First-principles data

Within DFT (r2SCAN), the vacancy–scandium complex (VC–ScSi) in 4H-SiC (P6_3mc, No. 186) (hk configuration, C(h) and Si(k) sites, total magnetic moment 0 μ_B for q = +1 and 1 μ_B for q = 0) is found to have a mass-weighted displacement ΔQ between the charge states (+1/0) of 1.32 amu^½ Å and a largest displacement of an atom between the charge states (+1/0) of 0.12 Å.
Hg on Al's site in alpha-Al2O3 (R-3c) (net spin 1 μB at charge +2 and 2 μB at charge +1) was studied in DD-r2SCAN, where its mass-weighted displacement ΔQ between the charge states (+2/+1) equals 1.71 amu^½ Å and its largest displacement of an atom between the charge states (+2/+1) equals 0.11 Å.
The vacancy–magnesium complex (VGa–MgGa) in wurtzite GaN (P6_3mc, No. 186) (spin magnetic moments of 3 and 2 μB in charge states -1 and -2, respectively) was studied in hybrid DFT (HSE06) (remark: the spin is unsure; the pair isn't bound at some charges), where its mass-weighted displacement ΔQ between the charge states (-1/-2) equals 1.66 amu^½ Å and its largest displacement of an atom between the charge states (-1/-2) equals 0.12 Å.
The hydrogen–copper complex (H_i–Cu_Ga) in zinc-blende GaAs (F-43m, No. 216) (spin magnetic moments of 1 and 0 μB in charge states 0 and -1, respectively) was studied in hybrid DFT (HSE06), where its mass-weighted displacement ΔQ between the charge states (0/-1) equals 1.88 amu^½ Å and its largest displacement of an atom between the charge states (0/-1) equals 0.07 Å.